DFT results

antiperovskite Mg3SbN
functional: r²SCAN
heat of formation: -0.76 eV per atom

monoclinic Rh2NiSe4 [C2/m, no. 12]
functional: r²SCAN
heat of formation: -0.43 eV per atom

NiAs-type ScTe [P6_3/mmc, no. 194]
functional: r2SCAN+D4
heat of formation: -1.36 eV per atom

hexagonal Ba3Sb2P [P-62m, no. 189]
functional: r²SCAN
heat of formation: -1.22 eV per atom

monoclinic V2O3
functional: r2SCANh
heat of formation: -2.84 eV per atom
experimental value: V2O3 (rhombohedral, R-3c): formation enthalpy -1219.6 kJ/mol (298 K)

Cu2CdSnTeSe3 [Cm]
functional: HSEsol
heat of formation: -0.44 eV per atom

tetragonal TaCu2LaBa2O8 [P4/mmm, no. 123]
functional: HSE06
heat of formation: -2.49 eV per atom

BiIrS [P213]
functional: HSE06
heat of formation: -0.41 eV per atom